| Crystal | Space group | System | Theory | EA [eV] |
|---|---|---|---|---|
| Al2 In1 P3 | No. 156 | (11-20) facet, d_slab = 4.0 Å | DFT (LDA) | 3.96 |